First-principles data

compound & system & method & remark & result \\
\hline
(110) face of molybdenum with 0.5 monolayer of atomic oxygen in a (2×1) superstructure on threefold-coordinated hollow sites & reaction Si2Cl6 → SiCl3* + SiCl3* (dissociative adsorption; SiCl3 = trichlorosilyl), lateral cell area of 1.12 nm² & r2SCAN+rVV10 & not checked against measurements & ΔE$_{rxn}$ from the separated reactants to the product -1.78 eV \\
Rh(CH$_2$CHCH$_2$)$_3$* + O* → Rh(CH$_2$CHCH$_2$)$_2$* + CH$_2$CH(CH$_2$)O* on Rh(211) & - & r2SCAN+rVV10//rev-vdW-DF2 & this method puts whole depositions too far uphill; the slab's lower magnetic state isn't used & reaction energy relative to isolated adsorbed species, without coadsorbate interactions 0.06 eV \\
bond cleavage in Ta(NH$_3$)F$_4$* yielding Ta(NH$_3$)F$_3$* + F* on ε-TaN(10-11) terminated by N atoms & - & r2SCAN+rVV10//rev-vdW-DF2 & this method puts whole depositions too far uphill & reaction energy relative to isolated adsorbed species, without coadsorbate interactions -0.49 eV \\
COOH(a) → CO(a) + OH(a) on the ruthenium (10-15) surface & - & RPBE//rev-vdW-DF2 & not checked against measurements & reaction energy relative to isolated adsorbed species, without coadsorbate interactions -0.84 eV \\
splitting of adsorbed CH₂C(C)N into adsorbed CH₂CC and one nitrogen adatom on the silicon-terminated (101̄1) plane of hexagonal MoSi₂ & - & RPBE//rev-vdW-DF2 & not checked against measurements & reaction energy relative to isolated adsorbed species, without coadsorbate interactions 0.59 eV \\
amorphous Al$_2$O$_3$ surface bearing 7.2 OH groups per nm² & reaction [C4H9O3P]H* + Mo(NtBu)2(NMe2)2 → [C4H9O3P]Mo(NtBu)2(NMe2)* + HNMe2 (Mo(NtBu)2(NMe2)2 = bis(tert-butylimido)bis(dimethylamido)molybdenum) at a full inhibitor layer of butylphosphonic acid (bound by BuPO3H2 + OH* → PC4H10O3* + H2O; 5.4 per nm²), less one molecule per cell,, slab cell with a surface area of 1.11 nm² & rev-vdW-DF2//r2SCAN+rVV10 & not checked against measurements; a chelated product may be lower; one patch of a glass that a learned potential made; the reference layer relaxed to a lower form; the slab has a lower form & adsorbed-product state energy with respect to the isolated reactants -1.36 eV; reaction energy to the fully separated products, referenced to the separated reactants -1.14 eV \\
amorphous HfO$_2$ surface bearing 6.7 OH groups per nm² & reaction [C4H9S]* + Hf(OtBu)4 → OtBu* + [C4H9S]Hf(OtBu)3 (Hf(OtBu)4 = tetrakis(tert-butoxo)hafnium) at a full inhibitor layer of butanethiol (bound by BuSH + OH* → C4H9S* + H2O; 3.3 per nm²), less one molecule per cell,, slab cell with a surface area of 1.19 nm² & optB88-vdW//r2SCAN+rVV10 & not checked against measurements; one patch of a glass that a learned potential made & reaction energy to the fully separated products, referenced to the separated reactants 1.19 eV \\
amorphous SiO2 with 4.1 OH per nm² & reaction O-H* + MoCl5 → O-MoCl4* + HCl at a full inhibitor layer of (dimethylamino)trimethylsilane (bound by SiMe3(NMe2) + H* → SiC3H9* + C2H7N; 2.8 per nm²), 1.45 nm² cell & r2SCAN+rVV10 & not checked against measurements; one patch of a glass that a learned potential made; the slab has a lower form & adsorbed-product state energy with respect to the isolated reactants 1.31 eV \\
a-Si$_3$N$_4$ with 4.3 NH$_2$/nm² and 4.3 NH/nm² & reaction [C2F3O2]* + Ru(tmm)(CO)3 → [C2F3O2]Ru(tmm)(CO)2* + CO (Ru(tmm)(CO)3 = tricarbonyl(trimethylenemethane)ruthenium) at a full inhibitor layer of CF3COOH (bound by CF3COOH + NH2* → C2O2F3* + NH3; 3.4 per nm²), less one molecule per cell,, slab cell with a surface area of 1.16 nm² & ωB97M-V//r2SCAN+rVV10 & not checked against measurements; its edge-sharing tetrahedra may be unusually reactive; one patch of a glass that a learned potential made; the separated products may be too high; the slab has a lower form & reaction energy to the fully separated products, referenced to the separated reactants 0.77 eV \\
F-terminated Si$_{0.5}$Ge$_{0.5}$(100)-(2×1) surface with one F per dimer atom & etch step F2(g) → F (on a further Ge) + F (on the site's own Ge), with none of the surface's bonds parted (the first reaction of F2 near the Ge-Si dimer bond of (*Ge)2(*SiF)GeF), A = 1.22 nm² per surface cell & rev-vdW-DF2//r2SCAN+rVV10 & not checked against measurements; a structure isn't fully relaxed; its electronic state is in doubt; one random arrangement of the alloy & ΔE from the separated reactants to the product -4.26 eV \\
Si(100)-(2×1), with one F on each dimer atom & etch step (*Si)2SiF2 + H(g) → (*Si)SiHF2 + *Si• (H• breaking the Si-Si back bond; once the site has reacted with 1 F2), 1.18 nm² cell & rev-vdW-DF2//r2SCAN+rVV10 & not checked against measurements; its electronic state is in doubt & minimum ΔE$_{rxn}$ over the sites sampled (separated reactants → product) -1.46 eV \\
reaction Me-amd* + HI* → HMe-amd* + I* on Ir(111) & HMe-amd: N,N'-dimethylacetamidine, Me-amd: N,N'-dimethylacetamidinate & rev-vdW-DF2 & not checked against measurements & reaction energy relative to isolated adsorbed species, without coadsorbate interactions -1.65 eV \\
reaction Al(N(CH3)2)3I* → Al(N(CH3)2)2I* + N(CH3)2* on Al-terminated θ-CuAl2(001) & - & r2SCAN+rVV10//rev-vdW-DF2 & this method puts whole depositions too far uphill & reaction energy relative to isolated adsorbed species, without coadsorbate interactions -0.35 eV \\
clean Cu(111) surface & reaction SiMe3(NHSiMe3) → hmds* + H* (by N-H scission; SiMe3(NHSiMe3) = hexamethyldisilazane), slab cell with a surface area of 0.88 nm² & RPBE//r2SCAN+rVV10 & not checked against measurements & energy change from isolated reactants to adsorbed products, surface annealed 2.66 eV \\
bare TiN(100) & reaction MoO2Br2 → MoO2Br* + Br* at a full inhibitor layer of butanethiol (bound by BuSH → C4H9S* + ½ H2; 5.6 per nm²), less one molecule per cell,, 1.78 nm² cell & rev-vdW-DF2//r2SCAN+rVV10 & not checked against measurements; other bonds change too; the inhibitors move aside, over an unknown barrier; the reference layer relaxed to a lower form & adsorbed-product state energy with respect to the isolated reactants -1.85 eV \\
SiH$_2$CH$_3$(a) → SiHCH$_3$(a) + H(a) on the Si-terminated (110) face of Mo$_3$Si & - & rev-vdW-DF2 & not checked against measurements & reaction energy relative to isolated adsorbed species, without coadsorbate interactions 0.12 eV \\
reaction AlH2(Me-amd)* → AlH2* + Me-amd* on Al-terminated RuAl(100) & Me-amd: N,N'-dimethylacetamidinate & rev-vdW-DF2 & this method puts whole depositions too far uphill & reaction energy relative to isolated adsorbed species, without coadsorbate interactions -0.01 eV \\
phosphosilicate glass (PSG) with P:Si = 1:8 (Si$_{32}$P$_4$O$_{74}$ model) & reaction P=O + H2O → P(OH)-OH of one molecule with one P=O bond, 3-bond average, typical sites & rev-vdW-DF2 on r2SCAN+rVV10 geometries & the same calculation in r2SCAN+rVV10 missed its lab check on reaction energies; the glass is a bond-switching model & product-state energy with the free molecule plus empty glass as the zero of energy (negative = more stable) 0.37 eV \\
SiBr$_3$* decomposition to SiBr$_2$* + Br* on the Si termination of C49-TiSi$_2$(021) in the a < c < b cell setting & - & r2SCAN+rVV10//rev-vdW-DF2 & not checked against measurements & reaction energy relative to isolated adsorbed species, without coadsorbate interactions -0.83 eV \\
SiH$_2$CH$_3$(a) → CH$_3$(a) + SiH$_2$(a) on the tungsten (110) surface & - & r2SCAN+rVV10//rev-vdW-DF2 & not checked against measurements & reaction energy relative to isolated adsorbed species, without coadsorbate interactions -0.10 eV \\
Al(CH$_3$)$_2$BrCl* → Al(CH$_3$)$_2$Br* + Cl* on Al/Sc-terminated Al$_3$Sc(111) & - & optB88-vdW//rev-vdW-DF2 & this method puts whole depositions too far uphill & reaction energy relative to isolated adsorbed species, without coadsorbate interactions -0.27 eV \\
the reaction Ti(CH3CH(CH2)CH3)CpCl2* → Ti(CH3C(CH2)CH3)CpCl2* + H* on Al-terminated Al3Ti(110) & - & rev-vdW-DF2 & this method puts whole depositions too far uphill & reaction energy relative to isolated adsorbed species, without coadsorbate interactions 0.45 eV \\
splitting of SiI$_3$OCH$_3$* into CH$_3$O* and SiI$_3$* on the TaSi$_2$(10-12) surface with silicon as the outermost layer & - & optB88-vdW//rev-vdW-DF2 & not checked against measurements & reaction energy relative to isolated adsorbed species, without coadsorbate interactions -1.20 eV \\
amorphous Ta$_2$O$_5$ surface bearing 4.7 OH groups per nm² & reaction MoCl5 → MoCl4* + Cl* at a full inhibitor layer of aniline (bound by aniline + OH* → C6H6N* + H2O; 3.9 per nm²), slab cell with a surface area of 1.27 nm² & rev-vdW-DF2//r2SCAN+rVV10 & not checked against measurements; one patch of a glass that a learned potential made; other bonds change too; the slab has a lower form & adsorbed-product state energy with respect to the isolated reactants 0.58 eV \\